Within HSE06 hybrid DFT, Au replacing Ce in fluorite ceria (remark: a lower state may be missing; a further charge may be stable) is found to have a lowest stable charge of -3 e. Within HSE06 (partly with r2SCAN force constants) + T-matrix, indium vacancies in bixbyite indium oxide (S6-symmetric In site, charge -3) (remark: not checked against measurements; the defect's scattering is probably a little low; a charged defect's resonance can depend on the cell's size; a lower structure may have been missed; this charge state may not be the stable one) is found to have a lowest resonant phonon-scattering frequency (sharp or broad, from the scattering phase shifts) of 4.0 THz. Within B3LYP-D4/C-PCM, the aqueous cleavage of the Si-O bond of Si(OH)-O at a corner of the cube Si8O12, whose other corners bear H (a cluster model of SiO2) by HF (3 further explicit waters, etchant at 1 mol/L, associative path) (remark: this method missed its lab check) is found to have a Gibbs energy rise at 25 °C (between the two points that set ωB97M-V's barrier) of 68.0 kJ/mol. the aqueous oxidation of the SiF-Si back bond at a corner site of an H-capped Si10 cluster modelling silicon (111), by H₂O₂ with NH₃ (3 further explicit waters, etchant at 1 mol/L, its parts already together, multistep oxidation) was studied in PBE0-D3(BJ)/SMD//B3LYP-D4 (remark: this method missed its lab check), where its Gibbs energy of the reactant complex relative to the separated reactants (25 °C) equals 24.9 kJ/mol, its Gibbs energy of the first transition state relative to the separated reactants (Si-O forms and H transfer, 25 °C) equals 39.1 kJ/mol, its Gibbs energy of the intermediate relative to the separated reactants (adduct, 25 °C) equals 29.3 kJ/mol, its Gibbs energy of the second transition state relative to the separated reactants (Si-O forms, Si-Si breaks, O-O breaks and H transfer, 25 °C) equals 26.6 kJ/mol and its Gibbs energy of the product complex relative to the separated reactants (25 °C) equals -459.6 kJ/mol. Within RPBE//r2SCAN+rVV10, the reaction O(surface) + 2 HCl(g) → 2 Cl(surface) + H2O(g) on initially bare tetragonal SrTiO3(001), TiO2-ended, after replacing 0.8 O per nm² by 2 Cl each (1.21 nm² cell) (remark: not checked against measurements) is found to have a mean reaction energy (from zero up to this coverage) of -1.53 eV. Within PBEsol on HSE06 geometries, Mg on Ga's site next to Zn on Ga's site in beta-Ga2O3 (C2/m) (charge -1, spin 1/2, on the Ga site with 4 O at a mean 1.84 Å and the Ga site with 6 O at a mean 2.00 Å, about C1 symmetry, nucleus: Mg with 6 O at 2.01 to 2.14 Å, part of the defect, 2.07 Å from the atom with the most spin) is found to have a quadrupole coupling eQVzz/h of ²⁵Mg of -2.94 MHz and a net spin on the atom (in its Voronoi cell) of -0.003 electrons. An N atom (in CH3N; bonded to C, and to 3 Rh of the surface) of the adsorbed product of the step NMe2* → NMe* + CH3* (earlier: NMe2 is adsorbed alone) on bare Rh(111) (coverage 1.01 per nm²) was studied in r2SCAN ΔSCF on r2SCAN+rVV10 geometries (remark: not checked against measurements; the product may have lower forms), where its core-level N 1s binding-energy shift (relative to N bonded to H and 2 C in gaseous HNMe2, after adding the adsorbate-free surface's work function) equals -1.74 eV, its initial-state part of the N 1s shift (relative to N bonded to H and 2 C in gaseous HNMe2, after adding the adsorbate-free surface's work function) equals 3.12 eV and its final-state (screening) part of the N 1s shift (relative to N bonded to H and 2 C in gaseous HNMe2, after adding the adsorbate-free surface's work function) equals -4.86 eV. Within r2SCAN on HSE06 geometries, B on Al's site next to Ga on Al's site in wurtzite AlN (P63mc) (charge +1, spin 1/2, about C1 symmetry, nucleus: N with 4 Al at 1.87 to 1.90 Å, 2.9 Å from the atom with the most spin, the higher in isotropic coupling's size of 2 such) is found to have a quadrupole coupling eQVzz/h of ¹⁴N of 0.13 MHz and a net spin on the atom (in its Voronoi cell) of 0.043 electrons. A La–Mg defect pair (La_Al–Mg_Al) in alpha-alumina (charge 0, spin 1/2, about C1 symmetry, nucleus: O with 4 Al at 1.86 to 1.99 Å, 2.74 Å from the atom with the most spin) was studied in r2SCAN on HSE06 geometries (remark: in a test radical the isotropic part was over 25% off the all-electron value), where its isotropic ¹⁷O hyperfine coupling a equals -5.08 MHz and its axial ¹⁷O hyperfine coupling b (A∥ = a + 2b) equals -4.52 MHz. Within r2SCAN meta-GGA, C on O's site next to Sc on Hf's site in monoclinic HfO2 (P21/c) (charge +3, on the O site with 3 Hf at 2.04 to 2.14 Å, atom: C with 2 O at 1.33 to 1.36 Å, 2 Hf at 2.34 to 2.62 Å and 1 Sc at 2.39 Å, part of the defect) is found to have a Bader charge of C (ground state) of 1.02 e. CFO on Pt(111) was studied in rev-vdW-DF2 (remark: this method missed its lab check), where its formation energy (against H2O(g), CH4(g), HF(g) and H2(g)) equals 1.78 eV. Within LAK on r2SCAN geometries, a Ga atom (bonded to 4 O at 1.83 to 1.89 Å) in amorphous oxide of Ga and Zn in the atomic ratio 1:1 (defect-free, quenched sample 5) (remark: such values missed their lab check; a learned potential made the glass) is found to have a quadrupole coupling C_Q of ⁷¹Ga of 22.8 MHz. The recoil ejection of TiCl from the surface of initially bare TiN(100), then modified (added Cl: 5.6 per nm²) (kick along the outward normal to the group TiCl as a whole, which has 5 Ti-N bonds to the surface and whose Ti lies 2.25 Å below the highest atom, 0.71 nm² cell at 0 K) was studied in r2SCAN molecular dynamics (remark: not checked against measurements), where its outward kinetic energy left to the TiCl once it has escaped (estimated after a recoil of 8.294 eV) equals 0.05 eV, its outward kinetic energy left to the TiCl once it has escaped (estimated after a recoil of 8.789 eV) equals 0.64 eV and its outward kinetic energy left to the TiCl once it has escaped (estimated after a recoil of 11.55 eV) equals 3.19 eV. Within r2SCAN meta-GGA, a Pt interstitial defect in B-niobium pentoxide (C2/c, No. 15) is found to have a distance from the Pt atom to its nearest neighbour, O (charge +6) of 1.90 Å, a distance from the Pt atom to its nearest neighbour, O (charge +5) of 1.92 Å, a distance from the Pt atom to its nearest neighbour, O (charge +4) of 1.98 Å and a distance from the Pt atom to its nearest neighbour, O (charge +2) of 1.99 Å. A Zn atom (bonded to 4 O at 1.92 to 2.00 Å) (the higher in coupling of 2 such) in amorphous In-Ga-Zn-O (In:Ga:Zn = 1:3:6) (defect-free, quenched sample 6) was studied in r2SCAN with semicore states (remark: such values missed their lab check; a learned potential made the glass), where its quadrupole coupling C_Q of ⁶⁷Zn equals -14.1 MHz. Within ωB97M-V//r2SCAN+rVV10, the reaction Ga* + 3 F* + 3 SiBr4(g) → Ga vacancy + GaBr3(g) + 3 SiFBr3(g) at a top Ga atom (originally bonded to 5 F) on fivefold site of GaF₃(011̄2) (2.01 nm² cell) (remark: r2SCAN+rVV10 missed its lab check on which materials etch) is found to have an overall reaction energy per atom removed of 1.35 eV. Within one-shot HSE06 on r2SCAN+rVV10 orbitals and geometries, a freestanding (100)-oriented Hf₀.₅Zr₀.₅O₂ thin film 6 cation layers thick, cut from the ferroelectric orthorhombic Pca2_1 phase (polar axis c, Hf and Zr in alternate planes, 1×2 cell, bare, doped with 2 Nd for Hf and 1 O vacancy per 51 Å² cell, dopants in the outermost cation layer at the face with the lower vacuum level before doping) (remark: not checked against measurements; the doped film is only metastable; the k-mesh can miss a band edge; 4f levels left out) is found to have an ionisation energy (face with the higher vacuum level before doping) of 8.36 eV, an ionisation energy (face with the lower vacuum level before doping) of 6.48 eV, an electron affinity (face with the higher vacuum level before doping) of 3.82 eV, an electron affinity (face with the lower vacuum level before doping) of 1.94 eV and a calculated band gap (counting any surface states) of 4.54 eV. A C atom (in C12H14Y; bonded to 3 H and C; one of 2 alike) of the adsorbed product of the step O-H* + Y(MeCp)3 → O-Y(MeCp)2* + MeCpH on α-cristobalite SiO₂(101) surface with 4.9 single silanol groups per nm² (coverage 0.61 per nm²) was studied in r2SCAN ΔSCF on r2SCAN+rVV10 geometries (remark: not checked against measurements; the product may have lower forms), where its core-level C 1s binding-energy shift (relative to C bonded to 3 H and C in gaseous Y(MeCp)3) equals -0.54 eV, its initial-state part of the C 1s shift (relative to C bonded to 3 H and C in gaseous Y(MeCp)3) equals -0.04 eV and its final-state (screening) part of the C 1s shift (relative to C bonded to 3 H and C in gaseous Y(MeCp)3) equals -0.50 eV. An O atom (bonded to 2 Ga and 1 Zn; to 1 Ga and 2 Zn without the defect; 3.42 Å from the defect) at interstitial H (charge +1; as a hydroxyl; nearest metals Ga at 2.3 Å, Ga at 2.6 Å, Ga at 2.7 Å, Ga at 3.1 Å and Ga at 3.3 Å) in amorphous Ga-Zn oxide (Ga:Zn = 2:1) was studied in HSE06 on r2SCAN geometries (remark: such values missed their lab check; a learned potential made the glass; includes a lasting rearrangement of the glass), where its quadrupole coupling C_Q of ¹⁷O equals 6.34 MHz. A Zn atom (bonded to 4 O; to 5 O without the defect; 2.45 Å from the defect) at an O vacancy with one H 4.2 Å away (charge -1; as H on metal; the missing O was bonded to 1 In and 3 Zn; the metals nearest to the vacant site are Ga at 1.5 Å, In at 1.8 Å, Zn at 2.5 Å, Zn at 2.6 Å and Zn at 3.3 Å) in amorphous In-Ga-Zn-O (In:Ga:Zn = 1:1:4) was studied in LAK on r2SCAN geometries (remark: such values missed their lab check; a learned potential made the glass; metals trap two of the electrons, and in HSE06 such forms are almost never as stable as charge +1), where its quadrupole coupling C_Q of ⁶⁷Zn equals 29.6 MHz. Within transition-state theory with Eckart tunneling on PBE0-D3(BJ)//ωB97X-D3(BJ), the protonolysis reaction Ti(NH₂)₂I₂(g) + NH₃(g) → Ti(NH₂)₃I(g) + HI(g) (remark: the same calculation in ωB97M-V missed its lab check on rates) is found to have a log10 of the rate constant in cm³ molecule⁻¹ s⁻¹ (100 °C, high-pressure limit) of -20.1, a log10 of the rate constant in cm³ molecule⁻¹ s⁻¹ (200 °C, high-pressure limit) of -18.5, a log10 of the rate constant in cm³ molecule⁻¹ s⁻¹ (300 °C, high-pressure limit) of -17.6 and a log10 of the rate constant in cm³ molecule⁻¹ s⁻¹ (400 °C, high-pressure limit) of -16.9. Within r2SCAN meta-GGA, Sn on Ga's site next to a vacancy of As in zinc-blende GaAs (F-43m) (charge +2, atom: Ga with 3 As at 2.40 Å, 2.9 Å from the defect) is found to have a Bader charge of Ga (ground state) of 0.61 e and a change in the Bader charge of Ga (from the perfect crystal) of -0.06 e. Within optB88-vdW//rev-vdW-DF2, a layer of O atoms on the Al-terminated (110) facet of D0₂₃-type ZrAl₃ (1.47 nm² cell) (remark: not checked against measurements; the surface itself rearranges) is found to have a mean formation energy per adsorbate (21.1 per nm², against O2(g)) of -4.79 eV and a mean formation energy per adsorbate (21.8 per nm², against O2(g)) of -4.78 eV. Within ωB97M-V/SMD//B3LYP-D4, the Si–N bond-breaking reaction between HF₂⁻ and a cluster mimicking silicon nitride (Si(NH₂)₃-NH₂) under aqueous conditions (no further explicit waters, etchant at 1 mol/L, associative path) (remark: this method missed its lab check; the change with temperature is unreliable; with so few waters the barrier may be far off; ωB97M-V's Si-N barriers are far below those from measured etch rates) is found to have a Gibbs energy barrier at 80 °C (largest rise from the reactants or any minimum reached first) of 73.9 kJ/mol and a log10 of the Eyring rate per bond in s⁻¹ (80 °C, 1 mol/L of etchant) of 1.9.